Simulation summary

formula  case  method  remark  Ga 1s XPS binding energy shift (initial-state approximation) referenced to the mean of all Ga sites in the defect-free film [eV]  initial-state Ga 1s core-level binding energy shift relative to the same atom in the defect-free structure [eV]
underdense amorphous InGaZnO4 of density 5.24 g/cm³  Ga atom (bonded to 4 O; 2.43 Å from the defect) at interstitial H (charge +1; as a hydroxyl; nearest metals Ga at 2.4 Å, Zn at 2.5 Å, In at 2.9 Å, Zn at 2.9 Å and Zn at 3.0 Å)  r²SCAN  not checked against measurements; a learned potential made the glass; includes a lasting rearrangement of the glass; without the cell's charged background, about 0.2 eV higher per unit of positive charge; with the core hole its sign may differ  0.36  0.31